DFT results

compound; symmetry; functional; enthalpy of formation [eV/atom]; experiment
NaLiBa2Bi2; P-6m2; r²SCAN+rVV10; -0.97; -
ordered Rb0.25K0.75Br; Pm-3m; r²SCAN+rVV10; -1.97; -
Rb3HfBiS2; Imm2; r²SCAN+rVV10; -1.17; -
Si2B2O7; P1; r²SCAN+rVV10; -2.79; -
YNb7Zn2; P4/mmm; DFT-r2SCAN; -0.07; -
PbI2; P21/c; r²SCAN+rVV10; -0.71; PbI2 (trigonal, P-3m1): formation enthalpy = -175.5 kJ/mol (298 K)
Na4BaBi2; R-3m; r²SCAN+rVV10; -0.69; -
Lu4S5; I4/m; DFT-r2SCAN; -2.25; -
cristobalite-like GeSe2; I-42d; r²SCAN+rVV10; -0.30; GeSe2 (phase not stated): formation enthalpy = -90 kJ/mol (298 K)
Tl2AgCuI4; I-42m; r²SCAN+rVV10; -0.47; -
CsAsH2; P4/mbm; r²SCAN+rVV10; -0.34; -
Na2PbSe2; P-3m1; r²SCAN+rVV10; -0.98; -